- B20 rhodium germanide(001) surface (P2_13), 4.8 Å film: PET-OMat-S (machine-learned potential) γ_surf 1.07 J m⁻²
- nickel, (110) film, about 9 Å thick, with Co for the outermost Ni: PBE magnetization M 1.00 μB/atom